Ga4PAsSb2 (space group P-4m2, no. 115)
functional: r²SCAN
hole effective mass m_h* harmonically averaged over directions: 0.087 m0

BeCdSeTe (space group Pmm2, no. 25), +1.5% equibiaxial strain in (100)
functional: r²SCAN
average volume per atom: 25.9 Å³ per atom

Pt3Si2 (space group R-3m, no. 166)
functional: MACE-MPA-0 (machine-learned potential)
E_f: -0.45 eV atom⁻¹

ZrRuAuZn (space group I-4m2, no. 119)
functional: GGA-PBEsol
K_0: 180 GPa

ordered AlP0.5Sb0.5 (space group R3m, no. 160), uniaxial strain ε = +2.25% along [0001]
functional: optB88-vdW
remark: without LO-TO splitting
highest-frequency Γ mode without LO–TO splitting: 409 1/cm

Sc2CuAgSe4 (space group Cm, no. 8)
functional: r2SCAN+rVV10
remark: doubtful
average electron effective mass: 0.82 m0

LaOF (space group P4/nmm, no. 129), fixed PrOF cell
functional: MACE-MPA-0 (machine-learned potential)
lowest zone-centre optic mode frequency (negative when imaginary): 89.42 1/cm

ZrMo2O8 (space group C2/c, no. 15), uniaxial strain ε = -2.25% along [001]
functional: LC-ωPBE
calculated band gap E_g: 9.79 eV

ScIn3GaN5 (space group R3m)
functional: GGA-PBEsol
average volume per atom: 14.4 Å³ per atom

Ca6ZrSe8 (space group Fm-3m)
functional: r²SCAN
lowest zone-centre optic mode frequency (negative when imaginary): 78.55 1/cm
κ_l,avg (300 K): 4.261 W/m-K
mean κ_lat of the monoisotopic crystal at room temperature: 4.395 W/m-K

KTaAs2 (space group I-42d, no. 122)
functional: HSE
E_f: -0.25 eV atom⁻¹

Nb3MoS8 (space group R3m, no. 160), +3% equibiaxial strain in (0001)
functional: optB88-vdW
density of states N(E) averaged over approximately E_F ± 0.4 eV: 0.722 states/eV per atom

SiGeO4 (space group P1), at 4 GPa
functional: r²SCAN
remark: without LO-TO splitting
highest-frequency Γ mode without LO–TO splitting: 1120 1/cm

Ti6Ga2BC (space group Fm-3m, no. 225)
functional: SCAN+rVV10
E_f: -0.62 eV atom⁻¹

IrZnGa (space group P-62m, no. 189)
functional: r²SCAN
density of states N(E) averaged over approximately E_F ± 0.2 eV: 0.362 states/eV per atom

B5N4As (space group I-4, no. 82)
functional: r²SCAN
average volume per atom: 7.3 Å³ per atom

ordered Sr0.75Ca0.25Br2 (space group I4/mmm, no. 139), +3% axial strain along [001] at fixed cross-section
functional: r²SCAN
total energy per atom referenced to zero strain: 5.857 meV atom⁻¹
uniaxial stress (tension positive): 1.845 GPa

CuZnCl3 (space group Cmc21, no. 36)
functional: rVV10
remark: without LO-TO splitting
highest-frequency Γ mode without LO–TO splitting: 293 1/cm

β-Ta2H (space group C222)
functional: GGA-PBEsol
average volume per atom: 12.7 Å³ per atom

YZnGa2Al4 (space group P4/mmm, no. 123)
functional: HSE
remark: doubtful: it includes the strain energy of another functional's geometry
E_f: -0.20 eV atom⁻¹

MgTi2Au3 (space group P4/mmm, no. 123)
functional: SOGGA
calculated band gap E_g: 0.00 eV

HgSbAs (space group R3m, no. 160)
functional: PET-OMat-S (machine-learned potential)
remark: doubtful: it relaxed to a cell whose proportions differ from the given one's by over 8%; without LO-TO splitting
highest-frequency Γ mode without LO–TO splitting: 229 1/cm

CaCl2 (space group P42/mnm)
functional: HSE06+BSE
binding energy of the first direct exciton: 1.361 eV
excitation energy of the lowest-lying bright excitonic state: 5.744 eV
real part of the complex refractive index at 589 nm with excitonic effects: 1.778
expt.: CaCl2 (phase not stated): refractive index = 1.52 (orthorhombic)

Sc2S2Te (space group P-3m1)
functional: PET-OMat-S (machine-learned potential)
lowest zone-centre optic mode frequency (negative when imaginary): 70.15 1/cm
κ_l,avg (300 K): 1.260 W/m-K
lattice thermal conductivity perpendicular to the c axis at room temperature: 1.220 W/m-K
c-axis κ_lat at room temperature: 1.341 W/m-K
mean κ_lat of the monoisotopic crystal at room temperature: 1.265 W/m-K

H5NBr2 (space group Imm2, no. 44)
functional: PBEsol+D3(BJ)
K_0: 18 GPa

AgS2 (space group Pa-3)
functional: PET-OMAD-S (machine-learned potential)
aggregate compressional wave velocity V_P: 4.152 km s⁻¹
S-wave velocity of the polycrystalline material: 1.685 km s⁻¹
Debye characteristic temperature from elastic data: 213.1 K

AgMnSe2 (space group I-42d, no. 122)
functional: r²SCAN
remark: not the ground state
net magnetic moment μ: 0.00 μB per atom

Be2Zn3S4Se (space group I-4m2, no. 119)
functional: GGA-PBEsol
K_0: 82 GPa

HfZrSnC (space group P-3m1, no. 164)
functional: HSE
average volume per atom: 17.6 Å³ per atom

Zn6HgS6Se (space group R3m)
functional: PET-OMat-S (machine-learned potential)
remark: without LO-TO splitting
highest-frequency Γ mode without LO–TO splitting: 325 1/cm

Ta2IrCo3 (space group R-3m, no. 166)
functional: GGA-PBEsol
average volume per atom: 13.1 Å³ per atom

IrCo3Si4 (space group R3, no. 146)
functional: r²SCAN
stiffness matrix element C44: 106.7 GPa
ν (Hill average): 0.310
aggregate compressional wave velocity V_P: 6.692 km s⁻¹
S-wave velocity of the polycrystalline material: 3.513 km s⁻¹
Debye characteristic temperature from elastic data: 520.9 K